First-principles data

formula; space group; system; theory; remark; result
tetragonal MnAlSi; P4/nmm; (001) slab, 11.4 Å thick film; hybrid DFT (HSE06); doubtful: it includes the strain energy of another functional's geometry; specific surface energy 1.28 J/m^2
Ba5V5O14; P-3m1; P substituting for V (site 2 of 3), 1 in 5; DFT (r2SCAN); -; "lattice parameter a 5.768 Å; lattice constant c 12.83 Å; average nearest-neighbor distance at the 6-coordinate dopant site 2.213 Å; relative change in volume per atom 6.489 %"